Q: What does RPBE give for F impurity at the bcc Mo Σ9 (114)[1-10] symmetric tilt GB (number of solute atoms per unit GB area = 1.19 nm⁻²) (remark: the same calculation in r2SCAN missed its lab check)?
A: The most negative segregation energy among the sites, from the most stable site in bulk Mo (negative = attractive) is -2.52 eV.